First-principles data

Crystal, Symmetry, System, Method, Remark, Result
gas-phase ligand exchange NiCl2 + SiH3N(CH3)2 → Ni(N(CH3)2)Cl + SiH3Cl, -, -, PBE0-D3(BJ)//ωB97X-D3(BJ), not checked against measurements, ΔrH(298 K) 9.9 kJ/mol
"monolayer of MoS2, then modified (S replaced by 2 O: 2.9 per nm²)", -, "recoil ejection of MoO from the surface, outward-normal kick to the whole MoO group, 1 Mo-S and 3 Mo-O bonds to the surface, Mo 1.53 Å below the highest atom, 1.40 nm² cell, 0 K", r2SCAN molecular dynamics, not checked against measurements, "residual outward E_trans of escaped MoO₃S (est., E_recoil = 9.188 eV) 0.67 eV; residual outward E_trans of escaped MoO₃S (est., E_recoil = 9.674 eV) 1.04 eV; residual outward E_trans of escaped MoO₃S (est., E_recoil = 14.06 eV) 4.64 eV"
amorphous In-Ga-Zn oxide (In:Ga:Zn = 10:1:1), -, "O atom (bonded to 4 In; 3.34 Å from the defect) at an O vacancy holding one H (charge +1; as H on metal; the missing O was bonded to 3 In and 1 Ga; nearest metals Ga at 1.9 Å, In at 2.3 Å, In at 2.5 Å, In at 2.8 Å and In at 3.5 Å)", r2SCAN meta-GGA, such values missed their lab check; a learned potential made the glass, NQCC C_Q for ¹⁷O 3.60 MHz; ηQ 0.44
"•N≡Si2Al dangling bond with an added H, near the interface of Si₃N₄ on polar-face Al₀.₂₅Ga₀.₇₅N", -, "1.1 Å inside a-Si₃N₄, from interface 1, the metal face (0001) of Al₀.₂₅Ga₀.₇₅N against Si₃N₄", HISS, one site in one model; a lower structure may be missing; not checked against measurements, "ΔE_rxn for passivation at EF = (EC + EV)/2 of Al₀.₂₅Ga₀.₇₅N (molecular H₂ reservoir, negative = exothermic) -1.54 eV"
the gas-phase protolysis RuHF4 + H2 → RuH2F3 + HF, -, -, transition-state theory with Eckart tunneling on ωB97M-V//ωB97X-D3(BJ), "this method missed its lab check on rates; a lower saddle may exist; one step's saddle wasn't found in DFT; needs a change of spin, so may be far slower", "log10(k/k_coll) at 100 °C, quartet path, high-pressure limit -21.5; log10(k/k_coll) at 200 °C, quartet path, high-pressure limit -18.4; log10(k/k_coll) at 300 °C, quartet path, high-pressure limit -16.1; log10(k/k_coll) at 400 °C, quartet path, high-pressure limit -14.2"
bilayer MgCl₂ with parallel AbC AbC stacking, -, "atomic planes listed from the bottom, A/B/C for anions and a/b/c for cations", optB86b-vdW, not checked against measurements, vertical separation between the closest atomic planes of neighboring layers 3.080 angstrom; rigid-layer shear mode frequency 20.5 cm⁻¹; wavenumber of the rigid-layer breathing mode 43.9 cm⁻¹
NH₃-mediated hydrolytic cleavage of the Si–H bond of SiH₃-H in water, -, "1 M etchant, 3 more waters treated explicitly, associative channel", r2SCAN-D4/SMD//B3LYP-D4, this method missed its lab check, "ΔGRC relative to isolated reactants (T = 25 °C) 25.8 kJ/mol; Gibbs energy of activation for TS1 measured from the separated reactants (Si-O formation and H transfer, 25 °C) 65.0 kJ/mol; Gibbs energy change from the separated reactants to the first intermediate (adduct) at 25 °C 61.2 kJ/mol; relative Gibbs energy ΔG of INT2 (bond cleaved, incoming group bound to the central atom, 25 °C, separated reactants as zero) 64.0 kJ/mol; relative free energy of the product complex (PC) at 25 °C, with the sum of the isolated reactants set to zero -46.4 kJ/mol"
monoclinic HfO₂, -, "pair made of a silicon substitutional on hafnium and a tantalum substitutional on hafnium, in the q = -1 charge state", r2SCAN meta-GGA, such values missed their lab check, "O 1s initial-state CLS (binding-energy scale, perfect-crystal reference) of one atom at a distance of 4.7 Å from the defect centre -0.34 eV"
zinc-blende GaAs, F-43m, "S on As's site next to interstitial H, charge 0, C3v symmetry", PBEsol at r2SCAN's lattice, -, "H–Ga bond length at the defect (64-site supercell, single k-point) 1.631 angstrom; average S–Ga bond length (3 bonds of the defect S, 64-site supercell, single k-point) 2.383 angstrom"
α-Al2O3, R-3c, "Be on Al's site, charge +1, spin 1, about C1 symmetry, nucleus: Al with 6 O at 1.84 to 2.02 Å, 1.98 Å from the atom with the most spin", HSE06 hybrid DFT, -, ²⁷Al CQ 5.04 MHz; quadrupolar asymmetry parameter ηQ 0.77; spin density integrated over the atom's Voronoi cell -0.011 electrons; site-projected net spin of s character (PAW sphere) -0.003 electrons; integrated p spin density inside the atomic PAW sphere -0.006 electrons; Nd↑ − Nd↓ in the atom's PAW sphere -0.003 electrons
diamond (C), -, "pair made of interstitial carbon and hydrogen at an interstitial site, charge 0, Cs symmetry, local vibrational mode: the highest of 7, mainly a stretch of C-H", r2SCAN meta-GGA, -, "H→D isotope shift of the defect's harmonic vibrational frequency -1024.9 cm⁻¹; ν(H)/ν(D) (harmonic, H → D at the defect) 1.370; ¹²C→¹³C isotope shift of the harmonic frequency for the defect's C atom -8.8 cm⁻¹"
one V atom on free-standing monolayer 1H-MoSe2 with one Mo vacancy, -, -, RPBE on r2SCAN+rVV10 geometries, not checked against measurements; a trap on the path costs more to leave; leaving the opening costs more, "permeation barrier across the sheet, referenced to the landing site 0.02 eV"
aqueous cleavage of the Si-O bond of Si(CH3)2(OH)-OH (a cluster model of a low-k organosilicate) by OH⁻, -, "1 M etchant, 3 more waters treated explicitly, associative channel", ωB97M-V/C-PCM//B3LYP-D4, this method missed its lab check, "ΔGRC relative to isolated reactants (T = 25 °C) -2.7 kJ/mol; activation free energy from the separated reactants to the first transition state (Si–O bond formation) at 25 °C 61.5 kJ/mol; ΔGIM relative to the sum of the isolated reactants (adduct intermediate, T = 25 °C) 52.5 kJ/mol; ΔG of TS2 vs. separated reactants (Si–O cleavage, 25 °C) 60.5 kJ/mol; relative free energy of the product complex (PC) at 25 °C, with the sum of the isolated reactants set to zero -4.1 kJ/mol"
Hf(CH₃O)* + H* → Hf* + CH₃OH* on Hf/N-terminated HfN(100), -, -, RPBE//rev-vdW-DF2, this method puts whole depositions too far uphill, ΔE_rxn (species adsorbed separately) 2.20 eV
CH₃CH(CH₃)OH* → CH₃C(CH₃)OH* + H* on Ir(111) with 2.5 Me-amd per nm², -, "1.61 nm² cell, Me-amd: N,N'-dimethylacetamidinate", rev-vdW-DF2, this method missed its lab check on clean surfaces' barriers; it binds differently on the clean surface; the clean surface's cell may differ in width, "ΔEa,app (covered − clean), with gas-phase reference states 0.29 eV"
"cerium-doped cubic SrTiO₃ (space group Pm-3m), 6.25% Sr-site substitution, 1.0×10²¹ cm⁻³", -, "periodic neutral impurities, r2SCAN lattice of the undoped host, spin-orbit coupling neglected", LAK on r2SCAN geometries, not checked against measurements; forms that distort the whole host were lower, mean energy of the lowest majority-spin Ce f level in the conduction band (above the valence band edge) 3.14 eV; bottom of the lowest majority-spin Ce f level in the conduction band (above the valence band edge) 3.12 eV; top of the lowest majority-spin Ce f level in the conduction band (above the valence band edge) 3.18 eV; filling of the lowest majority-spin Ce f level in the conduction band 0.0 %; share on Ce of the lowest majority-spin Ce f level in the conduction band 92 %